Task: estimate the PBEsol ΔSCF on r²SCAN+rVV10 geometries result for a surface Co atom (bonded to 9 Co, and to O of the adsorbate; 0.1 Å above the adsorbate-free surface's top heavy atom; one of 2 alike) beside the adsorbed product of the step OH* → O* + H* (earlier: OH is adsorbed alone) on clean (0001) surface of cobalt (surface concentration Γ = 1.19 nm⁻²) (remark: the product may have lower forms; about the mean of a spin-split line).
Answer: XPS chemical shift of Co 2p3/2 from the substrate component 0.01 eV